First-principles data

compound, symmetry, case, theory, remark, electron effective mass [m₀]
MgZn2O3, P63mc, -, DFT-PBE, -, 0.22
Ge3Si3N8, Pm, -, DFT (LDA), -, 0.39
tetragonal CsInClBr, "P4mm, tetragonal", -, DFT-PBE, -, 0.33
orthorhombic PbSrHf2O6, "Pmm2, orthorhombic", +2.25% shear strain between [010] and [100], DFT-PBE, doubtful, 0.94
indium(II) selenide, -, atomically thin sheet, DFT-PBE, -, 0.18
sinoite (disilicon dinitride oxide), -, +1% biaxial strain in the (100) plane, DFT-PBEsol, -, 0.46
Ga3P2As, I-4m2, -, DFT-PBE, -, 0.07
YSi2TaO8, I-4m2, -, DFT-PBEsol, -, 1.72